Simulation summary

orthorhombic NiGe (Pnma) (+2% uniaxial strain along [001]) was studied in PBEsol, where its calculated VBM–CBM gap equals 0.0 eV. Within HSE06, Al₆Ge₅ (R-3c, no. 167) is found to have a calculated VBM–CBM gap of 0.9 eV. Na2SrSnBr6 (R3) was studied in MACE-MPA-0 (machine-learned potential), where its lowest zone-center optical phonon frequency (negative if imaginary) equals 44.99 1/cm. In₂LiSbTe₂ (I-4m2, no. 119) (-1.5% biaxial strain in the (110) plane) was studied in r2SCAN (remark: without LO-TO splitting), where its highest-frequency Γ mode without LO–TO splitting equals 331 1/cm. C₃Ga₂Hf₅ (R-3m, no. 166) (at 4 GPa) was studied in PET-OMAD-S (machine-learned potential) (remark: without LO-TO splitting), where its highest-frequency Γ mode without LO–TO splitting equals 643 1/cm. L12 Rh₃Ta (+1.2% uniaxial strain along [001]) was studied in LDA, where its calculated VBM–CBM gap equals 0.0 eV. MnGeF6 (P-1) was studied in HSE06, where its formation energy equals -2.7 eV/atom. AuTi₂W (Ama2, no. 40) was studied in PET-OMAD-S (machine-learned potential), where its compression modulus equals 175 GPa. AuTaZn₂ (Fm-3m, no. 225) was studied in WC, where its mean density of states in a window of roughly ±0.2 eV centred on E_F equals 0.665 states/eV per atom and its average band velocity magnitude at E_F equals 3.172 10⁵ m/s. Within r2SCAN, Ta2CrMn2V (C2/m) (remark: doubtful) is found to have a lowest zone-center optical phonon frequency (negative if imaginary) of 144.2 1/cm. Within LDA, Al6P2As3Sb (P-4m2) is found to have a formation energy of -0.5 eV/atom. Within r²SCAN+SOC, Fe₂GaZr (Fm-3m, no. 225) (on the lattice of TiFe2Ga) (remark: doubtful: a control may not isolate what it is meant to, or may not be quite as described) is found to have a mean density of states in a window of roughly ±0.2 eV centred on E_F of 0.933 states/eV per atom, a largest single-site spin moment (m_max) of 0.536 Bohr magnetons and a max. abs. orbital moment on a single atom of 0.021 Bohr magnetons.